1. film of rhombohedral Al<sub>2</sub>O<sub>3</sub> (01-12) on orthorhombic GeSe (100): r2SCAN+rVV10 work of separation W<sub>sep</sub> 0.485 J/m^2, shortest distance across the interface 2.68 Å, interfacial dipole energy -0.175 eV
2. film of hexagonal BeO (0001)A on tetragonal MgF<sub>2</sub> (101), coincidence cell 4: r2SCAN+rVV10 work of separation W<sub>sep</sub> 1.77 J/m^2, shortest distance across the interface 1.53 Å, interfacial dipole energy 0.959 eV
3. film of bcc Cs (100) on cubic perovskite RbCaF<sub>3</sub> (100): r2SCAN+rVV10 (remark: this method failed a lab check: work of separation) work of separation W<sub>sep</sub> 0.270 J/m^2
4. Pm-3m KMgF3(100) on R-3m Ba3Nb2O8(01-12): r2SCAN+rVV10 work of separation W<sub>sep</sub> 0.803 J/m^2, shortest distance across the interface 1.98 Å, interfacial dipole energy 0.324 eV